Calculated properties

crystal; space group; theory; magnetic moment [Bohr magnetons per atom]
V11Al5; Pm-3m; r2SCAN meta-GGA; 0.0
NiFe₁₅; R-3m, No. 166; r2SCAN meta-GGA; 2.5
SrPtSbF; P4/nmm; r2SCAN meta-GGA; 0.0
YSiTe; Pnma, No. 62; r2SCAN meta-GGA; 0.0
CrNa₂Cl₄; C2/m, No. 12; r2SCAN+rVV10; 0.0
HgBO₂; Cmce, No. 64; r2SCAN+rVV10; 0.0
MgB₇; Imma, No. 74; r2SCAN meta-GGA; 0.0
Co₂O₅P; P4₁22, No. 91; r2SCAN+U; 0.0